Computed values

BPO4 (framework type CHA) with Si and a charge-balancing H⁺ by the DFT code (rVV10) => energy released on binding NH3 164 kJ mol⁻¹, energy released on binding H2O 94.4 kJ mol⁻¹, energy released on binding PH3 63.3 kJ mol⁻¹, limiting pore aperture 2.6 Å
Mg-substituted ATO-type AlAsO4 in the H form by the DFT code (rVV10) => energy released on binding NH3 119 kJ mol⁻¹, energy released on binding PH3 53.6 kJ mol⁻¹, density ρ 2.60 g/cm^3, limiting pore aperture 4.1 Å